{"compound": "MgScPt intermetallic", "space_group": "#62", "system": "(001) facet, 8.3 Å thick layer", "method": "v2-sregTM", "work function [eV]": 3.48}
{"compound": "CoNi4 intermetallic", "space_group": "#87", "system": "(001) facet, 3.5 Å thick layer", "method": "HSE06 hybrid DFT", "remark": "doubtful: the cells may be in different spin or electronic states, so their differences needn't come from the stated change", "work function [eV]": 4.36}
{"compound": "ytterbium magnesium germanide (YbMgGe)", "space_group": "#62", "system": "(100) facet, 7.2 Å thick layer", "method": "r2SCAN meta-GGA", "work function [eV]": 2.17}
{"compound": "MgScHf", "space_group": "P4/nmm", "system": "(100) surface, 7.9 Å film", "method": "WC", "work function [eV]": 2.66}